{"formula": "B2C6Ca", "sg": "Fmm2", "xc": "r2SCAN with spin–orbit coupling", "valence-band spin splitting [meV]": 3, "energy separation of the spin-split conduction bands [meV]": 1}
{"formula": "CrIr12Mn3", "sg": "P4/mmm", "xc": "r2SCAN with spin–orbit coupling", "orbital moment μ_L of Cr for spins parallel to the c axis [μB]": 0.066, "Cr orbital moment for magnetization along [110] [μB]": 0.081}
{"formula": "MgNi", "sg": "Pm-3m", "xc": "r2SCAN", "reflectance at a wavelength of 450 nm [%]": 41, "reflectance at a wavelength of 550 nm [%]": 52, "reflectance at a wavelength of 633 nm [%]": 63, "reflectance at a wavelength of 650 nm [%]": 65}
{"formula": "CaCoIrP2", "sg": "I-4m2", "xc": "r2SCAN", "worst-axis ρ_0λ [×10⁻¹⁶ Ω m²]": 29.3}
{"formula": "Fe14MnSi", "sg": "Cmmm", "xc": "r2SCAN", "Drude plasma energy ħΩ_p [eV]": 4.08, "Fermi-surface rms average of v_F [×10⁵ m/s]": 3.47, "resistivity–mean free path product (ρλ) [×10⁻¹⁶ Ω m²]": 12.2, "lowest Drude plasma frequency [eV]": 3.90, "ħω_p (max) [eV]": 4.39, "resistivity × MFP along the best axis [×10⁻¹⁶ Ω m²]": 9.94}
{"formula": "Al2Cu6Zn", "sg": "C2/c", "xc": "r2SCAN", "worst-axis ρ_0λ [×10⁻¹⁶ Ω m²]": 10.9}
{"formula": "GaPt2Sc4", "sg": "R-3m", "xc": "r2SCAN", "mean net atomic charge of Sc from Bader analysis [e]": 1.56, "mean net atomic charge of Pt from Bader analysis [e]": -2.66, "mean net atomic charge of Ga from Bader analysis [e]": -0.90}
{"formula": "La3Pd2Zn9", "sg": "Immm", "xc": "r2SCAN", "number of electrons in occupied 3d states per Zn atom": 10, "centroid of the occupied Zn 3d PDOS (E_F = 0) [eV]": -7.42}